Calculated properties

When tetragonal Ca₂RhCu₃Ge₄ in P-4m2 is calculated with r2SCAN meta-GGA, the reflectance (450 nm) is 41 %, the reflectance (550 nm) is 59 %, the reflectance (633 nm) is 69 % and the reflectance (650 nm) is 71 %.

We ran r2SCAN meta-GGA on HfVB4 in P6/mmm and found that its reflectance (450 nm) is 46 %, its reflectance (550 nm) is 47 %, its reflectance (633 nm) is 55 % and its reflectance (650 nm) is 57 %.

We ran r2SCAN meta-GGA on hexagonal Ca₂Cu₃Ga in P6₃/mmc and found that its reflectance (450 nm) is 54 %, its reflectance (550 nm) is 64 %, its reflectance (633 nm) is 55 % and its reflectance (650 nm) is 54 %.

We ran r2SCAN meta-GGA on RhPdCu3 in Cm and found that its reflectance (450 nm) is 62 %, its reflectance (550 nm) is 67 %, its reflectance (633 nm) is 69 % and its reflectance (650 nm) is 70 %.

We ran r2SCAN meta-GGA on tetragonal CaNbRu in P4/nmm and found that its reflectance (450 nm) is 40 %, its reflectance (550 nm) is 47 %, its reflectance (633 nm) is 49 % and its reflectance (650 nm) is 49 %.

When orthorhombic Ta₃Ga in Cmcm is calculated with r2SCAN meta-GGA, the reflectance (450 nm) is 50 %, the reflectance (550 nm) is 54 %, the reflectance (633 nm) is 58 % and the reflectance (650 nm) is 59 %.

We ran r2SCAN meta-GGA on HfNb2Zn6 in R-3m and found that its reflectance (450 nm) is 47 %, its reflectance (550 nm) is 51 %, its reflectance (633 nm) is 52 % and its reflectance (650 nm) is 53 %.

When tetragonal TiSnAs in P4/nmm is calculated with r2SCAN meta-GGA, the reflectance (450 nm) is 52 %, the reflectance (550 nm) is 50 %, the reflectance (633 nm) is 49 % and the reflectance (650 nm) is 49 %.

We ran r²SCAN+rVV10 on Ba2Au3InSb4 in P-4m2 and found that its reflectance (450 nm) is 48 %, its reflectance (550 nm) is 50 %, its reflectance (633 nm) is 48 % and its reflectance (650 nm) is 48 %.

When tetragonal PtCu₃ in I4/mmm is calculated with r2SCAN meta-GGA, the reflectance (450 nm) is 56 %, the reflectance (550 nm) is 62 %, the reflectance (633 nm) is 64 % and the reflectance (650 nm) is 65 %.

When SrCu4Zn4 in I4/m is calculated with r2SCAN meta-GGA, the reflectance (450 nm) is 59 %, the reflectance (550 nm) is 69 %, the reflectance (633 nm) is 75 % and the reflectance (650 nm) is 77 %.

We ran r2SCAN meta-GGA on monoclinic BaPt₂Ge₂ in C2/c and found that its reflectance (450 nm) is 42 %, its reflectance (550 nm) is 46 %, its reflectance (633 nm) is 48 % and its reflectance (650 nm) is 49 %.

When Zn7Ga6 in R-3m is calculated with r2SCAN meta-GGA, the reflectance (450 nm) is 88 %, the reflectance (550 nm) is 88 %, the reflectance (633 nm) is 89 % and the reflectance (650 nm) is 89 %.

When hexagonal La₂PdP₂ in P6₃/mmc is calculated with r2SCAN meta-GGA, the reflectance (450 nm) is 36 %, the reflectance (550 nm) is 37 %, the reflectance (633 nm) is 41 % and the reflectance (650 nm) is 42 %.

We ran r2SCAN meta-GGA on Th2CP in R-3m and found that its reflectance (450 nm) is 33 %, its reflectance (550 nm) is 31 %, its reflectance (633 nm) is 34 % and its reflectance (650 nm) is 35 %.

We ran r2SCAN meta-GGA on cubic AgPtO₃ in Fd-3m and found that its reflectance (450 nm) is 29 %, its reflectance (550 nm) is 19 %, its reflectance (633 nm) is 15 % and its reflectance (650 nm) is 15 %.